Calculated properties

At the MS-B86bl level, Ti₂HfTe₆ (No. 162) (-2% biaxial strain in the (0001) plane) shows a near-Fermi-level density of states (DOS, window half-width ≈ 0.2 eV) of 0.424 states/eV per atom. At the PBEsol level, Co₂NiGeSi₂ (No. 99) shows a near-Fermi-level density of states (DOS, window half-width ≈ 0.2 eV) of 0.670 states/eV per atom, a spin polarisation near the Fermi level of -9.49 %, an elastic tensor component C11 of 230.6 GPa, an elastic tensor component C12 of 215.9 GPa, an elastic tensor component C13 of 150.0 GPa and an elastic tensor component C33 of 231.1 GPa. At the WC level, Ir₂Ta₂La (No. 139) shows a near-Fermi-level density of states (DOS, window half-width ≈ 0.2 eV) of 0.646 states/eV per atom. At the r2SCAN level, BiIn₂Te (No. 166) shows a near-Fermi-level density of states (DOS, window half-width ≈ 0.2 eV) of 0.362 states/eV per atom, a mean carrier speed at the Fermi energy of 9.474 10⁵ m/s, a Hill-averaged shear modulus GH of 20.71 GPa, a Young's modulus (Voigt–Reuss–Hill average) of 54.20 GPa, an elastic tensor component C11 of 72.83 GPa and an elastic tensor component C12 of 31.32 GPa. At the r2SCAN+D3(BJ) level, Hf2TiS2Se4 (P3m1) (-4.5% biaxial strain in the (0001) plane, other dimensions held) shows a near-Fermi-level density of states (DOS, window half-width ≈ 0.2 eV) of 0.153 states/eV per atom, an elastic strain energy of 49.55 meV atom⁻¹ and a mean biaxial stress (tension positive) of -8.289 GPa. According to HISS, Sc2Zn3Ge (R-3m) has a near-Fermi-level density of states (DOS, window half-width ≈ 0.2 eV) of 0.400 states/eV per atom, a Hill-averaged shear modulus GH of 48.93 GPa, a Young's modulus (Voigt–Reuss–Hill average) of 123.1 GPa, an elastic tensor component C11 of 172.7 GPa, an elastic tensor component C12 of 56.11 GPa and an elastic tensor component C13 of 66.29 GPa. At the LDA level, BeSr₂P₂ (No. 36) shows a near-Fermi-level density of states (DOS, window half-width ≈ 0.2 eV) of 0.089 states/eV per atom. At the PBEsol level, V₃P (No. 223) shows a near-Fermi-level density of states (DOS, window half-width ≈ 0.2 eV) of 0.667 states/eV per atom, a Hill-averaged shear modulus GH of 137.0 GPa, a Young's modulus (Voigt–Reuss–Hill average) of 343.2 GPa, an elastic tensor component C11 of 423.3 GPa, an elastic tensor component C12 of 135.1 GPa and an elastic tensor component C44 of 132.4 GPa. According to r2SCAN, TiMo2TaSi4 (Pmm2) (-1.5% uniaxial strain along [010]) has a near-Fermi-level density of states (DOS, window half-width ≈ 0.2 eV) of 0.459 states/eV per atom, an elastic strain energy of 2.831 meV atom⁻¹ and a uniaxial stress (+ tensile, − compressive) of -3.499 GPa. According to LDA, SrCuSi (P4/nmm) has a near-Fermi-level density of states (DOS, window half-width ≈ 0.2 eV) of 0.477 states/eV per atom. At the optB86b-vdW level, Pd₃Hf (No. 221) shows a near-Fermi-level density of states (DOS, window half-width ≈ 0.2 eV) of 0.302 states/eV per atom and a mean carrier speed at the Fermi energy of 2.690 10⁵ m/s. At the PBEsol level, Sn₃Si₂C₃ (No. 42) (on the lattice of Ge3Si2C3) shows a near-Fermi-level density of states (DOS, window half-width ≈ 0.2 eV) of 0.109 states/eV per atom.